Task: estimate the PBEsol on HSE06 geometries result for a Ti–F defect pair (Ti_Hf–F_O) in m-hafnium(IV) oxide (charge -1, spin 1, on the O site with 3 Hf at a mean 2.08 Å, about C1 symmetry, nucleus: O with 3 Hf at 2.10 to 2.19 Å and 1 Ti at 2.23 Å, 2.23 Å from the atom with the most spin).
Answer: isotropic hyperfine interaction with the oxygen-17 nucleus 2.46 MHz, electron–nuclear dipolar coupling constant T for ¹⁷O (A∥ = A_iso + 2T) -1.32 MHz and integrated spin magnetization in the atom's Voronoi volume 0.046 electrons

Task: estimate the HSE06 result for an Ir-on-Zr substitution (Ir_Zr) in m-zirconium(IV) oxide (charge -2, spin 1/2, about C1 symmetry, nucleus: O with 1 Ir at 1.93 Å and 2 Zr at 2.03 to 2.14 Å, 1.93 Å from the atom with the most spin) (remark: this charge is never the stable one).
Answer: isotropic hyperfine interaction with the oxygen-17 nucleus -3.80 MHz, electron–nuclear dipolar coupling constant T for ¹⁷O (A∥ = A_iso + 2T) -15.5 MHz, eQV_zz/h at the ¹⁷O nucleus -3.35 MHz, η 0.50, integrated spin magnetization in the atom's Voronoi volume 0.095 electrons and site-projected net spin of s character (PAW sphere) 0.001 electrons

Task: estimate the PBEsol on HSE06 geometries result for Ga on Al's site next to N on O's site in theta-Al2O3 (C2/m) (charge 0, spin 1/2, on the Al site with 4 O at a mean 1.77 Å and the O site with 3 Al at a mean 1.79 Å, about C1 symmetry, nucleus: O with 3 Al at 1.76 to 1.89 Å, 2.6 Å from the atom with the most spin).
Answer: isotropic hyperfine interaction with the oxygen-17 nucleus -19.1 MHz, electron–nuclear dipolar coupling constant T for ¹⁷O (A∥ = A_iso + 2T) -13.2 MHz, eQV_zz/h at the ¹⁷O nucleus 2.45 MHz and integrated spin magnetization in the atom's Voronoi volume 0.080 electrons

Task: estimate the r²SCAN on HSE06 geometries result for a Sr–Mg defect pair (Sr_Hf–Mg_Hf) in ordered Hf0.5Zr0.5O2 (Pc, No. 7) (polar orthorhombic phase, Hf and Zr in alternate (001) planes, charge -1, spin 1/2, about C1 symmetry, nucleus: O with 1 Hf at 2.09 Å, 2 Zr at 2.10 to 2.20 Å and 1 Mg at 2.31 Å, 2.85 Å from the atom with the most spin) (remark: this charge is never the stable one; in a test radical the isotropic part was over 25% off the all-electron value).
Answer: isotropic hyperfine interaction with the oxygen-17 nucleus -7.53 MHz and electron–nuclear dipolar coupling constant T for ¹⁷O (A∥ = A_iso + 2T) -3.62 MHz

Q: What does DD-PBE0 on HSE06 geometries give for a Hf–Hf defect pair (Hf_Si–Hf_Si) in alpha-quartz silicon(IV) oxide (charge -1, spin 1/2, about C1 symmetry, nucleus: O with 1 Si at 1.58 Å and 1 Hf at 1.95 Å, 3.7 Å from the atom with the most spin)?
A: The isotropic hyperfine interaction with the oxygen-17 nucleus is -27.6 MHz, the electron–nuclear dipolar coupling constant T for ¹⁷O (A∥ = A_iso + 2T) is -3.14 MHz, the eQV_zz/h at the ¹⁷O nucleus is -3.09 MHz and the integrated spin magnetization in the atom's Voronoi volume is 0.070 electrons.